According to B2GP-PLYP-D3(BJ)//ωB97X-D3(BJ), the gas-phase dissociative ionization e⁻ + NtBu → tBu + N⁺ + 2 e⁻ (parent molecule: tert-butylnitrene) (remark: not checked against measurements) has a minimum energy thermochemically required for the reaction at 0 K of 17.47 eV. According to CCSD(T)//ωB97X-D3(BJ), the dissociative attachment of a free electron to GeH3F (gas phase, products GeH2F⁻ and H) (remark: not checked against measurements) has a minimum energy thermochemically required for the reaction at 0 K of 1.60 eV. According to ωB97M-V//ωB97X-D3(BJ), the gas-phase ion-pair dissociation e⁻ + SnH2(PH3) → SnH(PH3)⁺ + H⁻ + e⁻ (remark: not checked against measurements) has a minimum energy thermochemically required for the reaction at 0 K of 8.31 eV. According to r²SCAN-D4//ωB97X-D3(BJ), the gas-phase ion-pair formation e⁻ + YH(vinyl)2 → Y(vinyl)2⁺ + H⁻ + e⁻ (remark: not checked against measurements) has a minimum energy thermochemically required for the reaction at 0 K of 7.60 eV. According to PBE0-D3(BJ)//ωB97X-D3(BJ), the gas-phase dissociative ionization e⁻ + WCl5(NEtMe) → WCl5⁺ + NEtMe + 2 e⁻ (remark: not checked against measurements) has a minimum energy thermochemically required for the reaction at 0 K of 10.64 eV. At the PBE0-D3(BJ)//ωB97X-D3(BJ) level, the gas-phase electron-impact dissociative ionization CoI(CO) + e⁻ → I⁺ + Co(CO) + 2e⁻ (remark: not checked against measurements; includes a large, rough spin-orbit shift) shows a minimum energy thermochemically required for the reaction at 0 K of 13.96 eV. At the r²SCAN-D4//ωB97X-D3(BJ) level, O-atom loss on electron ionization of gaseous WO2Br (products: WOBr⁺ + O + 2 e⁻) (remark: not checked against measurements) shows a minimum energy thermochemically required for the reaction at 0 K of 15.66 eV. At the r²SCAN-D4//ωB97X-D3(BJ) level, the gas-phase dissociative electron attachment e⁻ + AlHMeCl → AlHMe⁻ + Cl (remark: not checked against measurements) shows a minimum energy thermochemically required for the reaction at 0 K of 4.36 eV. At the CCSD(T)//ωB97X-D3(BJ) level, the dissociative attachment of a free electron to AsFCl (gas phase, products AsF⁻ and Cl) (remark: not checked against measurements) shows a minimum energy thermochemically required for the reaction at 0 K of 2.23 eV. According to PBE0-D3(BJ)//ωB97X-D3(BJ), the gas-phase dissociative ionization e⁻ + ZrPhCl3 → ZrCl3⁺ + Ph + 2 e⁻ (remark: not checked against measurements) has a minimum energy thermochemically required for the reaction at 0 K of 11.18 eV. According to ωB97M-V//ωB97X-D3(BJ), the gas-phase ion-pair formation e⁻ + Ni(CO)3(thf) → Ni(CO)3⁻ + THF⁺ + e⁻ (thf: tetrahydrofuran) (remark: not checked against measurements) has a minimum energy thermochemically required for the reaction at 0 K of 8.70 eV. According to CCSD(T)//ωB97X-D3(BJ), the gas-phase ion-pair formation e⁻ + MeC≡CMe → CH3CCCH2⁺ + H⁻ + e⁻ (parent molecule: 2-butyne) (remark: not checked against measurements) has a minimum energy thermochemically required for the reaction at 0 K of 11.05 eV. According to r²SCAN-D4//ωB97X-D3(BJ), the gas-phase dissociative ionization e⁻ + SnMeI → SnI⁺ + CH3 + 2 e⁻ (remark: not checked against measurements) has a minimum energy thermochemically required for the reaction at 0 K of 9.15 eV. At the ωB97M-V//ωB97X-D3(BJ) level, the gas-phase ion-pair dissociation e⁻ + ZrH4 → ZrH3⁺ + H⁻ + e⁻ (remark: not checked against measurements) shows a minimum energy thermochemically required for the reaction at 0 K of 9.72 eV. At the CCSD(T)//ωB97X-D3(BJ) level, the gas-phase dissociative electron attachment e⁻ + GeH3(SMe) → GeH2(SMe) + H⁻ (remark: not checked against measurements) shows a minimum energy thermochemically required for the reaction at 0 K of 2.74 eV. At the CCSD(T)//ωB97X-D3(BJ) level, the gas-phase dissociative electron attachment e⁻ + SiH3(Me-amd) → SiH2(Me-amd) + H⁻ (Me-amd: N,N'-dimethylacetamidinato) (remark: not checked against measurements) shows a minimum energy thermochemically required for the reaction at 0 K of 3.17 eV.